Calculated properties

With ωB97M-V//ωB97X-D3(BJ), we obtain for gaseous CoCpI a ground-state spin multiplicity of 4. With ωB97M-V//ωB97X-D3(BJ), we obtain for gaseous BHBr (name: bromohydridoboron) an IE_ad of 7.35 eV. With r²SCAN, we obtain for the N<sub>Ge</sub>-C<sub>Ge</sub> associate in diamond-cubic germanium [Fd-3m, #227] (at the measured lattice, charge -1, atom: N with 3 Ge at 1.94 Å, part of the defect) a net Bader charge on N in the ground state of -1.39 e. Calculations on the clean, flat (100) facet of C2/m-structured CuAl with Cu termination (cut with its top layer 0.14 Å above the next (Al) layer, primitive surface cell, cell with β = 125°) with LAK + Boltzmann transport (remark: the same calculation in r2SCAN missed its lab check on pure metals) yield a degree of diffuse electron scattering, 1 - p (0 when purely specular) of 0.253, a dρ/d(1/t) per surface in the thick-film limit, averaged over transport directions of 5.19 μΩ cm nm, a Δρ·d per surface, thick-film limit, I ∥ [010] of 3.55 μΩ cm nm, a Δρ·d per surface, thick-film limit, I ∥ [001] of 6.80 μΩ cm nm, a diffuse scattering fraction 1 - p before relaxation (0 for specular scattering) of 0.291 and a surface-scattering contribution to the resistivity–thickness product per surface, thick-film limit, for fully diffuse scattering (p = 0) of 20.48 μΩ cm nm. Calculations on the reaction of [Al(H<sub>2</sub>O)<sub>6</sub>]³⁺ with C<sub>3</sub>H<sub>6</sub>NO<sub>2</sub>⁻ in water to give [Al(C<sub>3</sub>H<sub>7</sub>NO<sub>2</sub>)(OH)(H<sub>2</sub>O)<sub>4</sub>]²⁺ and H<sub>2</sub>O (ligand, in any protonation state: β-alaninate) with ωB97M-V/SMD//B3LYP-D4 with 12 explicit outer waters (remark: this method missed its lab check; the method's mean absolute error on like measurements is 1.8 log units) yield a log10 of the stability constant at 25 °C of 5.3 and a Δ<sub>r</sub>G° at 25 °C of -30.5 kJ/mol. With r²SCAN+rVV10, we obtain for a C atom (bonded to H, C and S; C-C 1.36 Å, C-S 1.71 Å) of intact adsorbed thiophene on bare α-Al2O3(0001) (coverage 0.73 per nm²) a bonded C–H distance of 1.08 Å and a height above the topmost non-hydrogen atom of the adsorbate-free surface of 3.1 Å. With ωB97M-V//PBE0-D3(BJ), we obtain for gaseous Ir(nacnac)3 (nacnac: N,N'-dimethyl-2,4-pentanediiminato) a ground-state spin multiplicity of 1. With r²SCAN+rVV10 + harmonic transition-state theory on rescaled rev-vdW-DF2 geometries and vibrations, we obtain for out-diffusion of hydrogen at the (100) face of iridium (1.7 H/nm², most stable site at depth 2.15–4.3 Å → most stable subsurface site at depth ≤ 2.15 Å, no tunneling correction) (remark: the real surface reconstructs, unlike this one) a lg(k/s⁻¹) at 200 °C of 6.6, a lg(k/s⁻¹) at 300 °C of 7.6 and a lg(k/s⁻¹) at 400 °C of 8.3. With transition-state theory on r²SCAN+rVV10, we obtain for trimethoxy(propyl)silane adsorbed on bare Ru(0001) (1.01 nm² cell, gas at 10 Pa) a log10 of the equilibrium site occupancy (fraction of sites) by the intact molecule at 250 °C, neglecting reactions of 0.0. Calculations on gaseous RuO3 (name: ruthenium trioxide) with ωB97M-V//ωB97X-D3(BJ) (remark: not checked against measurements; unsure, as CCSD(T) disagrees) yield a vertical first electron affinity of 2.83 eV and an adiabatic EA of 3.18 eV. With r²SCAN + T-matrix and Boltzmann transport, we obtain for the point defect Cr<sub>Si</sub> in 3C-carborundum (neutral charge state, spin moment 2 μ<sub>B</sub>, defect density 1×10²⁰ cm⁻³) (remark: this method missed its lab check; leaves out scattering by the defect's spin or reorientation) a mean inverse phonon lifetime at 2 THz from defect-induced force-constant changes alone of 0.056 ns⁻¹, a mean inverse phonon lifetime at 3 THz from defect-induced force-constant changes alone of 0.29 ns⁻¹, a mean inverse phonon lifetime at 4 THz from defect-induced force-constant changes alone of 0.98 ns⁻¹, a mean inverse phonon lifetime at 6 THz from defect-induced force-constant changes alone of 6.2 ns⁻¹, a mean inverse phonon lifetime at 8 THz from defect-induced force-constant changes alone of 49 ns⁻¹ and a mean inverse phonon lifetime at 12 THz from defect-induced force-constant changes alone of 33 ns⁻¹. Calculations on the step in which adsorbed CH<sub>3</sub>N(CH<sub>2</sub>)CH<sub>2</sub>CN(CH<sub>3</sub>)CH<sub>3</sub> and adsorbed O react to give adsorbed CH<sub>3</sub>N(CH)CH<sub>2</sub>CN(CH<sub>3</sub>)CH<sub>3</sub> and adsorbed OH on Ni(111) with harmonic transition-state theory on RPBE//rev-vdW-DF2 yield a log₁₀(k<sub>1</sub>/s⁻¹), forward step, per site with θ = 1 for each adsorbed reactant, T = 200 °C of -0.2, a log₁₀(k<sub>1</sub>/s⁻¹), forward step, per site with θ = 1 for each adsorbed reactant, T = 300 °C of 2.2, a log₁₀(k<sub>1</sub>/s⁻¹), forward step, per site with θ = 1 for each adsorbed reactant, T = 400 °C of 3.9 and a log₁₀(k_−1/s⁻¹), reverse step, per site with θ = 1 for each reacting adsorbate, T = 300 °C of 4.5. Calculations on *CH<sub>3</sub>CHCH<sub>3</sub> → *CH<sub>3</sub>CCH<sub>3</sub> + *H on the Ni/Si-terminated NiSi(111) facet with rev-vdW-DF2 (remark: the barrier may be too low, as DFT didn't follow the whole path) yield a d(C–H) at the transition state for the bond being cleaved of 1.93 Å, an imaginary frequency of the transition state (magnitude, rigid slab) of 573 1/cm, a q<sub>Bader</sub>(ads) at the TS of -0.89 e and a zero-point vibrational energy correction to the forward reaction barrier of -0.18 eV. Calculations on a slab model of the monoclinic Hf<sub>0.5</sub>Zr<sub>0.5</sub>O<sub>2</sub> (111) surface (P21/c, free-standing, 5 cation layers) (Hf and Zr alternating plane by plane, 2 surface O swapped one-for-one for NH on each side of a cell of area 49 Å²) with one-shot HSE06 on r²SCAN+rVV10 orbitals and geometries (remark: not checked against measurements) yield a surface energy per unit area (mean of both faces, relative to the crystal and free NH3 and H2O at 0 K) of 1.89 J/m², an energy measured from bulk monoclinic (P21/c) and reservoirs of free NH<sub>3</sub> and H<sub>2</sub>O at 0 K of 578.7 meV per cation and an E(products) − E(reactants) per O replaced by NH when the bare slab reacts with NH<sub>3</sub> and liberates H<sub>2</sub>O of 0.915 eV. With r²SCAN+rVV10, we obtain for the reaction O-Mo(NtBu)2(NMe2)* → O-Mo(NtBu)(NMe2)(NH)* + Me2C=CH2 (alkene elimination; following O-H* + Mo(NtBu)2(NMe2)2 → O-Mo(NtBu)2(NMe2)* + HNMe2; the grafted Mo is bonded to one O of the surface) on α-cristobalite SiO2(101) with 4.9 single silanols per nm² (1.63 nm² cell) (remark: not checked against measurements) a net reaction energy to the desorbed, separated products of 2.14 eV, an energy of reaction to the separated products, best of the sites examined of 1.32 eV, a ΔE<sub>rxn</sub> (adsorbed products, before desorption) of 1.58 eV and an energy of desorption of the gaseous product of 0.56 eV. Calculations on zirconium disilicide [Cmcm, #63] (no deviation from stoichiometry) with RPBE + transition-state theory with r²SCAN vibrations (remark: the same calculation in r2SCAN missed its lab check on diffusion in compounds; a lower path may exist) yield a local Arrhenius slope −k<sub>B</sub> ∂ln D/∂(1/T) at 300 °C for net-transport, non-tracer D of whole formula units along b of 6.28 eV, a lg(D<sub>∥b</sub>/(cm²/s)) for net, non-tracer transport of complete formula units, T = 100 °C of -82.9, a lg(D<sub>∥b</sub>/(cm²/s)) for net, non-tracer transport of complete formula units, T = 300 °C of -53.3 and a lg(D<sub>∥b</sub>/(cm²/s)) for net, non-tracer transport of complete formula units, T = 400 °C of -45.1.